Simulation summary

When HfSi2 (P6222, No. 180) is calculated with HSE06, the formation energy from the elements is -0.5 eV per atom.
We ran r²SCAN on HfS (I41md, No. 109) and found that its energy relative to the P-6m2 phase is 26.23 meV per atom.
When antifluorite Be2Si is calculated with r²SCAN, the formation energy from the elements is 0.2 eV per atom.
We ran GGA-PBEsol on BaCuIn (P-6m2, No. 187) and found that its formation energy from the elements is -0.2 eV per atom.